Simulation summary

Formula, Space group, Case, Theory, Calculated smallest direct gap [eV], experimental value
bct Si, I4/mmm, +0.75% [001] uniaxial strain, SCAN0, 1.623, unstrained Si (phase not stated): smallest direct gap = 3.4 eV (4 K)
Ag2HgGeS2Te2, C2, -4.5% [010] uniaxial strain, HSE06, 0.737, -